Simulation summary

rubidium copper oxide (RbCuO) (I4/mmm) was studied in PBEsol (remark: doubtful), where its static permittivity equals 7.1.